TASK run on SrCrF4 [I4/mcm], neutral F vacancy, 24-atom cell finished: calculated widest gap near the Fermi level = 1.618 eV, calculated gap between filled and empty levels = 1.618 eV
HSE06 run on WMoCrC₃ [P6̄], Cr-site Ni, site fraction 1/6 finished: density of states within about 0.4 eV of the Fermi level = 0.220 states/eV per atom